Computed values

Task: estimate the r²SCAN+rVV10 result for MoTe<sub>8</sub>TiW<sub>2</sub> (P-6m2).
Answer: lowest optical phonon at the zone centre (negative if imaginary) 14.06 cm⁻¹

Task: estimate the PBEsol result for Cu<sub>2</sub>InRh (P4/mmm).
Answer: elastic Debye temperature 364.0 K

Task: estimate the PBEsol result for LaTaAsO (P4/nmm).
Answer: lowest optical phonon at the zone centre (negative if imaginary) 64.79 cm⁻¹

Task: estimate the r2SCAN result for LuPd<sub>2</sub>Si<sub>2</sub> (I4/mmm).
Answer: density of states within about 0.2 eV of the Fermi level 0.448 states/eV per atom, Drude plasma energy (mean over directions) 5.650 eV, Drude plasma energy (in the basal plane) 4.803 eV, Drude plasma energy (along c) 7.044 eV, resistivity times mean free path, ρλ (mean over directions) 10.91 10⁻¹⁶ Ω m² and resistivity times mean free path, ρλ (in the basal plane) 14.21 10⁻¹⁶ Ω m²

Q: What does HSE06 give for CuAg3O2 (C2/m)?
A: The volume is 15.4 Å³ per atom.

Task: estimate the PBEsol result for Cu<sub>2</sub>NiSc<sub>3</sub> (P4/mmm) (in the Sc<sub>3</sub>NiZn<sub>2</sub> lattice).
Answer: density of states within about 0.2 eV of the Fermi level 0.767 states/eV per atom, Drude plasma energy (mean over directions) 5.043 eV, Drude plasma energy (in the basal plane) 5.324 eV, Drude plasma energy (along c) 4.427 eV, resistivity times mean free path, ρλ (mean over directions) 9.283 10⁻¹⁶ Ω m² and resistivity times mean free path, ρλ (in the basal plane) 8.518 10⁻¹⁶ Ω m²

Task: estimate the PBEsol result for AuCd (R-3m) (remark: without LO-TO splitting).
Answer: highest zone-center phonon 157 cm⁻¹

Q: What does LDA give for KO<sub>4</sub>Rb<sub>2</sub>Tc (I-4)?
A: The electron effective mass is 1.51 electron masses.

Task: estimate the rVV10 result for SSc<sub>4</sub>Se<sub>3</sub>Te<sub>2</sub> (R3m) (in the In<sub>4</sub>SSe<sub>3</sub>Te<sub>2</sub> lattice).
Answer: lowest optical phonon at the zone centre (negative if imaginary) 14.62 cm⁻¹

Q: What does rVV10 give for Li2ReCl6 (R-3)?
A: The formation energy is -1.38 eV per atom.

Task: estimate the PET-OMAD-S (machine-learned potential) result for AsGa<sub>2</sub>In<sub>2</sub>P<sub>3</sub> (Cmm2).
Answer: volume 23.3 Å³ per atom

Task: estimate the BEEF-vdW result for Cu<sub>3</sub>In<sub>2</sub>Zr<sub>2</sub> (R-3m) (in the Zr<sub>2</sub>Ir<sub>3</sub>In<sub>2</sub> lattice).
Answer: theoretical band gap 0.00 eV

Task: estimate the HSE06 result for Ga<sub>3</sub>In<sub>3</sub>P<sub>4</sub>Sb<sub>2</sub> (Cm).
Answer: volume 25.6 Å³ per atom

Q: What does rev-vdW-DF2 give for Sc2CuAl3 (Cm)?
A: The theoretical band gap is 0.00 eV.

Q: What does PBEsol give for Ge<sub>3</sub>Si<sub>4</sub>Sn (Cm) (biaxially strained by -3% in the (001) plane, cell otherwise fixed) (remark: without LO-TO splitting)?
A: The highest zone-center phonon is 517 cm⁻¹.

Task: estimate the r2SCAN result for MgS<sub>2</sub>Se<sub>2</sub>Zn<sub>3</sub> (R-3m) (in the MgCd<sub>3</sub>S<sub>2</sub>Se<sub>2</sub> lattice).
Answer: mean distance to the nearest neighbour 2.742 Å and mean distance from the Zn site to its 6 nearest neighbours 2.757 Å

Q: What does r2SCAN give for CuInSn (P4<sub>2</sub>/mmc)?
A: The density is 7.685 g/cm³, the mean distance to the nearest neighbour is 2.752 Å, the lattice constant a is 4.472 Å, the lattice constant c is 6.421 Å and the shortest distance from Sn to another atom is 2.752 Å.

Task: estimate the PBEsol result for barium aluminum oxide (BaAl<sub>2</sub>O<sub>4</sub>) (C2) (-3.6% strain along the [001] axis, no transverse cell relaxation).
Answer: mean distance to the nearest neighbour 1.875 Å and longest distance from Ba to its first shell of neighbours 3.571 Å

Task: estimate the MACE-MPA-0 (machine-learned potential) result for Al<sub>4</sub>CoPt<sub>2</sub> (R-3m).
Answer: formation energy -0.87 eV per atom

Q: What does PBEsol give for AuGa<sub>3</sub>Mg<sub>3</sub>Pt<sub>2</sub> (P-62m)?
A: The volume is 17.2 Å³ per atom.

Q: What does r2SCAN give for Pt<sub>2</sub>YZn (I4/mmm)?
A: The formation energy is -0.92 eV per atom.

Q: What does HSE06 give for MoSi<sub>8</sub>VW<sub>2</sub> (Cmmm)?
A: The theoretical band gap is 0.00 eV.

Task: estimate the r²SCAN+D3(BJ) result for In<sub>3</sub>NP<sub>2</sub> (Imm2) (remark: doubtful: it includes the strain energy of another functional's geometry).
Answer: formation energy -0.21 eV per atom

Task: estimate the r2SCAN result for C<sub>6</sub>MoSi<sub>5</sub> (P3m1) (remark: without LO-TO splitting).
Answer: highest zone-center phonon 905 cm⁻¹